GGA-PBEsol run on trigonal nickel monoaluminide (NiAl) (P3m1), (11-20) face, slab thickness = 6.8 Å finished: ⟨d_NN⟩ = 2.350 Å, z_max − z_min of the slab's atomic positions = 6.289 Å, minimum interatomic distance = 2.245 Å
HSE06 run on monoclinic YScN₂ (P2/m), neutral Y on the Sc site (Y_{Sc}) (site 2 of 2), cell size N_atoms = 24 finished: calculated largest spacing between adjacent energy levels near the Fermi level = 0.953 eV, calculated E_LUMO − E_HOMO = 0.953 eV
optB86b-vdW run on monoclinic tin dichloride (SnCl₂) (C2/m), neutral Cl-site vacancy (V_{Cl}) (site 2 of 3), Cl-rich environment, 27 atoms per supercell (remark: doubtful: it includes the strain energy of another functional's geometry) finished: energy of formation = 3.2 eV
GGA-PBEsol run on orthorhombic Cd₃ZnSSe₃ (Amm2), Al substitutional on Zn (Al_{Zn}), 1 of 4 replaced finished: ΔE_sub = 0.4 eV
GGA-PBEsol run on CaSc2Zr3N6 (P-1), neutral Zr vacancy (site 1 of 2), 36-atom cell (remark: doubtful: it relaxed to a cell whose proportions differ from the given one's by over 8%) finished: average DOS within approximately ±0.4 eV of the Fermi level = 0.121 states/eV per atom
r2SCAN+SOC run on monoclinic TiMo₃Ge₇Si (Pm) finished: average DOS within approximately ±0.4 eV of the Fermi level = 0.384 states/eV per atom
r²SCAN run on TiNiSi-type MnCoGe, (001) face, slab thickness = 7.0 Å finished: average DOS within approximately ±0.2 eV of the Fermi level = 0.651 states/eV per atom, spin polarisation near the Fermi level = -24.27 %, maximum site-projected spin moment = 3.785 μ_B
LDA run on hexagonal Mg₆AuBi₂ (P-62m), neutral Mg-site vacancy (V_{Mg}) (10-fold site), 27-site supercell, all Δμ = 0 relative to the elemental phases (remark: doubtful: it includes the strain energy of another functional's geometry) finished: energy of formation = 1.4 eV
HSEsol run on Co2FeAl (Fm-3m), In substituting for Fe, 1 in 8 finished: average DOS within approximately ±0.4 eV of the Fermi level = 0.355 states/eV per atom, spin polarisation near the Fermi level = -20.78 %, cell spin magnetic moment = 39.3 μ_B, maximum site-projected spin moment = 3.199 μ_B
vdW-DF2 run on rhombohedral SnSb₂Te₄ (R-3m), Cd substitutional on Sn (Cd_{Sn}), 1 of 4 replaced (remark: doubtful: it includes the strain energy of another functional's geometry) finished: ΔE_sub = 0.1 eV
MACE-MPA-0 (machine-learned potential) run on cubic Sc₂CoGa (Fm-3m), (110) face, slab thickness = 4.5 Å (remark: not the ground state) finished: surface energy γ = 1.0 J/m2
GGA-PBEsol run on Ge5Si2C9 (Pm), neutral C vacancy (site 1 of 9), 32-atom cell finished: mean outward NN displacement Δr around the defect = 0.119 Å, maximum host-atom displacement = 1.623 Å
HSE03 run on monoclinic TbH₂O₂Cl (P2₁/m), (010) face, slab thickness = 5.4 Å (remark: not the ground state) finished: magnetic moment per atom = 1.0 μB per atom
HSE06 run on Cr3C2 (Cmcm), Sb substituting for Cr (site 1 of 2), 1 in 18 finished: average DOS within approximately ±0.4 eV of the Fermi level = 0.465 states/eV per atom
GGA-PBEsol run on MgCd2ZnO4 (P2/m), neutral Zn vacancy, 32-atom cell, from the pure elements finished: energy of formation = 4.4 eV
vdW-DF3-opt1 run on tetragonal ZrRh₅Al₄ (P4/mmm) finished: average DOS within approximately ±0.2 eV of the Fermi level = 0.356 states/eV per atom
PET-OMat-S (machine-learned potential) run on trigonal VSn₄S₃Se₇ (P3m1), Sb substitutional on Sn (Sb_{Sn}) (site 2 of 4), 1 of 12 replaced (remark: doubtful: it includes the strain energy of another functional's geometry) finished: ΔE_sub = 0.6 eV
r²SCAN run on tetragonal SrRuP (P4/nmm) finished: volume per atom = 24 A^3/atom
r²SCAN run on rhombohedral Sc₄Cu₂ZnAl (R-3m) finished: volume per atom = 18 A^3/atom
HSE06 run on CoPt₂Ni₄, (100)-oriented film, film thickness ~8 Å, plane indexed on the ordered lattice, Pd replacing the outermost Pt atoms finished: average DOS within approximately ±0.2 eV of the Fermi level = 0.278 states/eV per atom, spin polarisation near the Fermi level = -18.04 %, maximum site-projected spin moment = 2.359 μ_B
r²SCAN run on monoclinic Hf₂Zr₂Nb₃N₇ (C2/m), (001) face, slab thickness = 14.0 Å finished: average DOS within approximately ±0.2 eV of the Fermi level = 0.335 states/eV per atom
GGA-PBEsol run on orthorhombic Cr₅B₂P (Fmmm), Sb substitutional on Cr (Sb_{Cr}) (9-fold site), 1 of 20 replaced finished: average DOS within approximately ±0.4 eV of the Fermi level = 0.986 states/eV per atom
r2SCAN+D3(BJ)-ATM run on InSnVBr6 (P312), Se substituting for Br, 1 in 18 (remark: doubtful: the moment doesn't fit the electron count, so bands are partly filled on this k-mesh) finished: cell spin magnetic moment = 5.161 μ_B, maximum site-projected spin moment = 2.286 μ_B
r2SCAN+rVV10+SOC run on tetragonal HfCu₄Zn₄ (I4/mmm), (100) face, slab thickness = 16.8 Å finished: E_vac − E_F = 4.8 eV
LDA run on tetragonal IrRhGe₄ (I4₁/amd), (110) face, slab thickness = 4.2 Å finished: E_vac − E_F = 4.8 eV
PBEsol+DMFT run on monoclinic titanous chloride (TiCl₃) (C2/c), freestanding sheet, 1L nanosheet finished: highest long-lived on-site d-electron moment in the paramagnetic (PM) phase = 0.988 μ_B, maximum instantaneous local moment of a d shell = 1.396 μ_B
r²SCAN run on triclinic Fe₁₀CoNi (P-1) finished: mass per unit volume = 8.080 g/cm³, ⟨d_NN⟩ = 2.455 Å, a-axis length = 4.740 Å, b lattice parameter = 5.694 Å, lattice constant c = 6.211 Å, mean nearest-neighbour (NN) distance of cobalt for a coordination number of 8 = 2.453 Å
GGA-PBEsol run on trigonal RbMgRhCl₆ (P312) (remark: without LO-TO splitting) finished: highest phonon wavenumber at q = 0 (without LO–TO splitting) = 340 cm^-1
GGA-PBEsol run on orthorhombic ZrIrAlGa (Cmc2₁) finished: volume per atom = 17 A^3/atom
r²SCAN run on MoNi3 (Pmmn), (001) surface, 8.8 Å film finished: average DOS within approximately ±0.2 eV of the Fermi level = 0.750 states/eV per atom
vdW-DF3-opt2 run on Pd₃V₂S₈, P substitutional on S (P_{S}) (3-fold site) in a sheet, 12.5% P doping finished: E_vac − E_F = 6.6 eV
optB86b-vdW run on tetragonal Ni₆SiSb (P4/mmm), Bi substitutional on Si (Bi_{Si}), 1 of 4 replaced (remark: doubtful: it includes the strain energy of another functional's geometry) finished: ΔE_sub = 2.7 eV